Calculated properties

[r²SCAN on HSE06 geometries] quartz (silica) (space group P3_221, #154), pair made of substitutional sulfur on the oxygen site and an oxygen vacancy (S_O–V_O), charge +1, spin 1/2, about C1 symmetry, nucleus: O with 2 Si at 1.61 to 1.63 Å, 1.63 Å from the atom with the most spin (remark: this charge is never the stable one; in a test radical the isotropic part was over 25% off the all-electron value): ¹⁷O isotropic hyperfine coupling constant = -39.2 MHz, ¹⁷O anisotropic hfi parameter (A∥ − a)/2 = -12.0 MHz